Ti4AlN4 (I4/m); PBEsol; formation energy -1.57 eV per atom
Ag2SnP2 (P-3m1); PET-MAD-S 1.6 (machine-learned potential); formation energy 0.16 eV per atom
Ca2Au4Zn3Ga (#115); LDA (remark: doubtful: it includes the strain energy of another functional's geometry); formation energy -0.46 eV per atom
Zn4Pd2GaAl (#187); r2SCAN; formation energy -0.38 eV per atom
Ga7As6Sb (#160); PBEsol; formation energy -0.27 eV per atom
Cs2InH4F (P4/mmm); HSE06; formation energy -0.63 eV per atom
LaAlTeSe (#6); PET-MAD-S 1.6 (machine-learned potential); formation energy -1.36 eV per atom
Ca2Au3As4 (#99); HSE06 (remark: doubtful: it includes the strain energy of another functional's geometry); formation energy -0.45 eV per atom
Zr2RuCo (#166); r2SCAN (remark: not the ground state); formation energy -0.48 eV per atom
Ba3GaO (#221); MACE-MPA-0 (machine-learned potential); formation energy -1.17 eV per atom
InGa2Al3As6 (#156); optB86b-vdW (remark: doubtful: it includes the strain energy of another functional's geometry); formation energy -0.35 eV per atom
CoAu3Sn4 (#164); OFR2 (remark: doubtful: it includes the strain energy of another functional's geometry); formation energy -0.14 eV per atom